Computed values

| crystal | space group | system | functional | calculated energy band gap [eV] |
|---|---|---|---|---|
| HfZrN2 | C2/m | +2.4% biaxial strain in the (010) plane | DFT-PBEsol | 0.0 |